Computed values

In-Zn-O in the amorphous phase (In:Zn at. ratio 1:5), O atom (bonded to 4 Zn; 3.93 Å from the defect) at interstitial H (charge -1; as a hydroxyl; nearest metals Zn at 2.4 Å, Zn at 2.6 Å, Zn at 2.7 Å, Zn at 2.9 Å and Zn at 3.0 Å); HSE06 on r2SCAN geometries (remark: such values missed their lab check; a learned potential made the glass; it may ionize in a larger cell; metals trap two of the electrons, and in HSE06 such forms are almost never as stable as charge +1); C_Q(¹⁷O): -1.90 MHz
α-cristobalite SiO2(101) with 4.9 single silanols per nm², reaction O-WCl4* + H2O2 → O-WCl3(OOH)* + HCl (co-reactant's ligand exchange; following O-H* + WCl5 → O-WCl4* + HCl; the grafted W is bonded to one O and one OH of the surface), 1.63 nm² cell; HSE06-D3(BJ)//r2SCAN+rVV10 with a ωB97M-V cluster correction (remark: not checked against measurements); adsorption energy prior to reaction, negative for binding: -1.17 eV; overall reaction energy, from separated reactants to separated products: 0.03 eV; reaction energy to the adsorbed product state, referenced to the separated reactants, before desorption: -0.19 eV; energy cost of desorbing the gaseous product from the surface: 0.22 eV
In-Ga-O in the amorphous phase (In:Ga at. ratio 1:1), O atom (bonded to 3 In; 3.41 Å from the defect) at an O vacancy (charge +2; the missing O was bonded to 3 In and 1 Ga; nearest metals In at 2.1 Å, Ga at 2.2 Å, In at 2.3 Å, In at 2.6 Å and Ga at 3.4 Å); LAK on r2SCAN geometries (remark: such values missed their lab check; a learned potential made the glass); C_Q(¹⁷O): 4.91 MHz
bare β-Si3N4(0001), intact adsorbed Si(OEt)4, coverage 0.67 per nm²; r2SCAN on r2SCAN+rVV10 geometries (remark: the surface is metastable, as it has a lower form; partly dissociated, with a bond stretched by over 18%); vacuum level with the adsorbate relative to that of the adsorbate-free surface: -1.28 eV
diffusion of the pair of substitutional S and a vacancy on Ni sites along the coincidence interface of NiAl(110) with N-terminated wurtzite AlN(000-1), 8:11 surface unit cells, twist angle 12.4°, in-plane strain in AlN of 3.7% and -2.7%; RPBE (remark: the same calculation in r2SCAN missed its lab check; an idealized interface; a path might leave an antisite behind; a lower path may exist); diffusion barrier along [001]: 3.27 eV; diffusion barrier along [1-10]: 2.27 eV; lowest-direction migration energy relative to bulk: -0.21 eV; migration barrier in the easiest direction minus the bulk's, plus the segregation energy: -3.57 eV
In(C2H5)(CH3)2 + Zn(C2H5)2 → In(C2H5)2(CH3) + Zn(C2H5)(CH3) (gas-phase ligand exchange); r2SCAN-D4 on a saddle from the learned potential OrbMol-v2 (remark: not checked against measurements; DFT didn't confirm this saddle); E_el(TS) − ΣE_el(isolated reactants) for the singlet path: -32.5 kJ mol⁻¹
the reaction CH3OH* → CH3* + OH* on Ru(10-15) precovered with 5.9 C2H5 per nm², 1.35 nm² cell; RPBE//rev-vdW-DF2 (remark: not checked against measurements; the layer rearranges into a higher form than its reference, and a lower one may exist; the layer rearranges into a lower form than its reference; the layer has a lower arrangement that the search missed; the search may have missed a lower arrangement of the layer); surface reaction energy ΔE, each adsorbate in its own cell: 0.02 eV
Ti diffusion along the coincidence interface of Mo(110) with Ti-terminated TiN(111), 14:13 surface unit cells, twist angle 0.8°, in-plane strain in TiN of 0.2% and -2.7%; RPBE (remark: the same calculation in r2SCAN missed its lab check; an idealized interface); sum of migration energy along [-111] and any defect formation energy: 3.93 eV; sum of migration energy along [1-12] and any defect formation energy: 3.93 eV; minimum activation energy over directions, referenced to bulk diffusion: -0.16 eV; ΔQ + E_seg for the direction of lowest activation energy, with ΔQ = Q_gb − Q_bulk: -0.01 eV
WOCl4·py(g) → WOCl4(g) + py(g), py: pyridine; PBE0-D3(BJ)//ωB97X-D3(BJ) (remark: not checked against measurements); bond dissociation energy at 0 K: 1.00 eV
isolated Zn adatom at the A-type step (square microfacet) of Pd(111); transition-state theory on PBEsol (remark: the same calculation in r2SCAN+rVV10 missed its lab check on barriers); hopping rate per path along the step edge, at its foot, at 25 °C: 55000 s⁻¹; hopping rate per path along the step edge, at its foot, at 100 °C: 2.1e+06 s⁻¹; hopping rate per path along the step edge, at its foot, at 250 °C: 1.4e+08 s⁻¹; hopping rate per path along the step edge, at its foot, at 400 °C: 1.4e+09 s⁻¹
second intermediate in the aqueous cleavage of the Si-N bond of Si(OSiH3)2(NH2)-NHSiH3 (a cluster model of silicon oxynitride) by HF with HCl, 3 further explicit waters, etchant at 1 mol/L, its parts already together, associative path; at this point: adduct; ωB97M-V/SMD//B3LYP-D4; Wiberg index of the scissile Si–N bond to the leaving group: 0.56; partial charge on the central Si from IAO population analysis: 1.87 e; IAO charge on the leaving N: -0.97 e; Wiberg bond order (WBO) of the new silicon–fluorine bond: 0.49
MoSi2 [I4/mmm, No. 139], Co_Si; optB86b-vdW on r2SCAN geometries (remark: not checked against measurements; may not be converged with the cell's size); heat of solution of cobalt (references: bulk Co and bulk Si): 2.08 eV